Computed values

Calculations on NiAsO3 (P1) with r2SCAN+U (on a learned potential's structures, which DFT didn't relax again where its forces were small, with any size correction from that potential's own relaxations) yield a diffusion barrier of interstitial copper along the most favourable path of 0.973 eV.

Calculations on orthorhombic In2W3O12 with r2SCAN (on a learned potential's structures, which DFT didn't relax again where its forces were small, with any size correction from that potential's own relaxations) (remark: here with no correction for the supercell's size) yield a diffusion barrier of interstitial copper along the most favourable path of 0.597 eV.

With r2SCAN (on a learned potential's structures, which DFT didn't relax again where its forces were small, with any size correction from that potential's own relaxations), we obtain for Ba2YFeO5 (P21/c) a diffusion barrier of interstitial copper along the most favourable path of 0.998 eV.

Calculations on Pb4Zr3TiO12 (I4mm) with r2SCAN (on a learned potential's structures, which DFT didn't relax again where its forces were small, with any size correction from that potential's own relaxations) (remark: here with no correction for the supercell's size) yield a diffusion barrier of interstitial copper along the most favourable path of 1.321 eV.

With r2SCAN (on a learned potential's structures, which DFT didn't relax again where its forces were small, with any size correction from that potential's own relaxations), we obtain for TbRhO3 (Pnma) a diffusion barrier of interstitial copper along the most favourable path of 0.696 eV.

Calculations on majindeite (Mg2Mo3O8) with r2SCAN+U (on a learned potential's structures, which DFT didn't relax again where its forces were small, with any size correction from that potential's own relaxations) (remark: here with no correction for the supercell's size) yield a diffusion barrier of interstitial copper along the most favourable path of 0.63 eV.

With r2SCAN (on a learned potential's structures, which DFT didn't relax again where its forces were small, with any size correction from that potential's own relaxations), we obtain for YRhO3 (Pnma) a diffusion barrier of interstitial copper along the most favourable path of 0.633 eV.

Calculations on CaNiSi2O6 (C2/c) with r2SCAN (on a learned potential's structures, which DFT didn't relax again where its forces were small, with any size correction from that potential's own relaxations) yield a diffusion barrier of interstitial copper along the most favourable path of 0.304 eV.

Calculations on spinel ZnIn2O4 (ion: Cu, by: interstitial, directions: 1) with r2SCAN (on a learned potential's structures, which DFT didn't relax again where its forces were small, with any size correction from that potential's own relaxations) yield a diffusion barrier of interstitial copper along the most favourable path of 0.31 eV.

With r2SCAN+U (on a learned potential's structures, which DFT didn't relax again where its forces were small, with any size correction from that potential's own relaxations), we obtain for schafarzikite-type CoSb2O4 a diffusion barrier of interstitial copper along the most favourable path of 0.281 eV.

Calculations on dolomite CaMg(CO3)2 (R-3) with r2SCAN+U (on a learned potential's structures, which DFT didn't relax again where its forces were small, with any size correction from that potential's own relaxations) yield a diffusion barrier of interstitial copper along the most favourable path of 0.323 eV.

Calculations on layered perovskite Ca3Ti2O7 with r2SCAN (on a learned potential's structures, which DFT didn't relax again where its forces were small, with any size correction from that potential's own relaxations) yield a diffusion barrier of interstitial copper along the most favourable path of 0.29 eV.

With r2SCAN (on a learned potential's structures, which DFT didn't relax again where its forces were small, with any size correction from that potential's own relaxations), we obtain for Ba2ZnO3 (C2/c) a diffusion barrier of interstitial copper along the most favourable path of 0.933 eV.

With r2SCAN (on a learned potential's structures, which DFT didn't relax again where its forces were small, with any size correction from that potential's own relaxations), we obtain for Ca2Ge3O8 (C2/m) (ion: Cu, by: interstitial, directions: 1) a diffusion barrier of interstitial copper along the most favourable path of 0.614 eV.

With r2SCAN (on a learned potential's structures, which DFT didn't relax again where its forces were small, with any size correction from that potential's own relaxations), we obtain for CaAl2O4 (P21/c) (remark: here with no correction for the supercell's size) a diffusion barrier of interstitial copper along the most favourable path of 1.717 eV.

Calculations on orthorhombic BaCeO3 (Pnma) (ion: Cu, by: interstitial, directions: 1) with r2SCAN (on a learned potential's structures, which DFT didn't relax again where its forces were small, with any size correction from that potential's own relaxations) yield a diffusion barrier of interstitial copper along the most favourable path of 0.898 eV.

With r2SCAN (on a learned potential's structures, which DFT didn't relax again where its forces were small, with any size correction from that potential's own relaxations), we obtain for CaY2O4 (Fd-3m) a diffusion barrier of interstitial copper along the most favourable path of 0.581 eV.

With r2SCAN (on a learned potential's structures, which DFT didn't relax again where its forces were small, with any size correction from that potential's own relaxations), we obtain for Gd3Al5O12 (Ia-3d) (ion: Cu, by: interstitial, directions: 1) a diffusion barrier of interstitial copper along the most favourable path of 0.351 eV.

With r2SCAN (on a learned potential's structures, which DFT didn't relax again where its forces were small, with any size correction from that potential's own relaxations), we obtain for SnNb2O6 (C2/c) (ion: Cu, by: interstitial, directions: 1) (remark: here with no correction for the supercell's size) a diffusion barrier of interstitial copper along the most favourable path of 0.434 eV.

Calculations on Ba3W2O9 (R-3c) with r2SCAN (on a learned potential's structures, which DFT didn't relax again where its forces were small, with any size correction from that potential's own relaxations) yield a diffusion barrier of interstitial copper along the most favourable path of 0.737 eV.

Calculations on ZrVO4 (P2/c) with r2SCAN+U (on a learned potential's structures, which DFT didn't relax again where its forces were small, with any size correction from that potential's own relaxations) yield a diffusion barrier of interstitial copper along the most favourable path of 0.515 eV.

With r2SCAN+U (on a learned potential's structures, which DFT didn't relax again where its forces were small, with any size correction from that potential's own relaxations), we obtain for sarcopside-type Ni3(PO4)2 (P21/c) a diffusion barrier of interstitial copper along the most favourable path of 2.074 eV.

Calculations on MnTiO3-I (ion: Cu, by: interstitial, directions: 1) with r2SCAN (on a learned potential's structures, which DFT didn't relax again where its forces were small, with any size correction from that potential's own relaxations) yield a diffusion barrier of interstitial copper along the most favourable path of 0.589 eV.

With r2SCAN+U (on a learned potential's structures, which DFT didn't relax again where its forces were small, with any size correction from that potential's own relaxations), we obtain for wurtzite CoO (P63mc) a diffusion barrier of interstitial copper along the most favourable path of 0.51 eV.

Calculations on Lu3Ga5O12 (Ia-3d) (ion: Cu, by: interstitial, directions: 1) with r2SCAN (on a learned potential's structures, which DFT didn't relax again where its forces were small, with any size correction from that potential's own relaxations) yield a diffusion barrier of interstitial copper along the most favourable path of 0.387 eV.

With r2SCAN (on a learned potential's structures, which DFT didn't relax again where its forces were small, with any size correction from that potential's own relaxations), we obtain for CaCO3 (P-1) (remark: here with no correction for the supercell's size) a diffusion barrier of interstitial copper along the most favourable path of 0.376 eV.

Calculations on Al3SiCN3 (Pm) (ion: Cu, by: interstitial, directions: 1) with r2SCAN (on a learned potential's structures, which DFT didn't relax again where its forces were small, with any size correction from that potential's own relaxations) yield a diffusion barrier of interstitial copper along the most favourable path of 0.978 eV.

Calculations on BaSrNiWO6 (P4/nmm) (ion: Cu, by: interstitial, directions: 1) with r2SCAN+U (on a learned potential's structures, which DFT didn't relax again where its forces were small, with any size correction from that potential's own relaxations) (remark: here with no correction for the supercell's size) yield a diffusion barrier of interstitial copper along the most favourable path of 0.813 eV.

With r2SCAN (on a learned potential's structures, which DFT didn't relax again where its forces were small, with any size correction from that potential's own relaxations), we obtain for LuGaO3 (P63cm) a diffusion barrier of interstitial copper along the most favourable path of 0.516 eV.

Calculations on NiGaCrO4 (P4122) with r2SCAN+U (on a learned potential's structures, which DFT didn't relax again where its forces were small, with any size correction from that potential's own relaxations) yield a diffusion barrier of interstitial copper along the most favourable path of 0.269 eV.

With r2SCAN (on a learned potential's structures, which DFT didn't relax again where its forces were small, with any size correction from that potential's own relaxations), we obtain for Ti8O13 (R-3) a diffusion barrier of interstitial copper along the most favourable path of 0.715 eV.

Calculations on Mg6ZnMnO8 (P4/mmm) (ion: Cu, by: interstitial, directions: 1) with r2SCAN (on a learned potential's structures, which DFT didn't relax again where its forces were small, with any size correction from that potential's own relaxations) yield a diffusion barrier of interstitial copper along the most favourable path of 0.648 eV.